Calculated properties

crystal, symmetry, functional, remark, result
C7H18N2O6, P21, r²SCAN+rVV10, -, "hole eff. mass (4° from a) 48 m0; b-axis hole mass m_h,b 50 m0"
CuHgSeCl, Pbam, r²SCAN, -, electron effective mass along b 0.31 m0; electron effective mass along the a axis 0.35 m0; m_e* along c 0.46 m0
Cs2Y2NpSe6, C2/m, r²SCAN+rVV10, -, Np spin moment magnitude (with SOC) 2.89 μB
Y4FeGa, P-1, r²SCAN, -, mean Y Bader volume 22.1 Å³; mean Fe Bader volume 29.5 Å³; mean Ga Bader volume 39.9 Å³
Ta2NbRu, P4/mmm, r²SCAN, -, worst-axis ρ_0λ 17.7 ×10⁻¹⁶ Ω m²
Rb2KLiTe2, Ibam, r²SCAN+rVV10, -, nearest-neighbour bond length d(Li–Te) 2.95 Å; nearest-neighbour bond length d(K–Te) 3.36 Å; nearest-neighbour bond length d(Rb–Te) 3.60 Å
Zr6CoCu, I4/mmm, r²SCAN, -, density of states at the Fermi level 0.69 per eV per atom
La2AuAl7, P4mm, r²SCAN, -, imaginary part of the dielectric constant due to interband transitions at 0.5 eV 92; imaginary part of the dielectric constant due to interband transitions at 0.75 eV 57; imaginary part of the dielectric constant due to interband transitions at 1 eV 52; imaginary part of the dielectric constant due to interband transitions at 1.25 eV 39; imaginary part of the dielectric constant due to interband transitions at 1.5 eV 32; imaginary part of the dielectric constant due to interband transitions at 2 eV 27
Sc4ZrNi, P4/mmm, r²SCAN, "metallic, and in good metals electrons carry most of the heat", bulk/shear modulus ratio 2.24; longitudinal speed of sound 5.10 km s⁻¹; shear wave velocity 2.70 km s⁻¹; average sound velocity 3.02 km s⁻¹; Debye temperature (Θ_D) 322 K; minimum lattice thermal conductivity κ_min 0.75 W/(m·K)
Ca3ZnSn2, Pnma, r²SCAN, -, formation energy -0.65 eV per atom
Ruddlesden-Popper Ba2RuO4, -, r²SCAN, -, average Bader charge of Ba 1.55 e; average Bader charge of Ru 1.79 e; average Bader charge of O -1.22 e
NaBaPdH3, P6_3/mmc, r²SCAN, -, elastic constant C11 75.6 GPa; elastic constant C12 25.2 GPa; elastic constant C13 15.2 GPa; elastic constant C33 81.8 GPa; elastic constant C44 4.2 GPa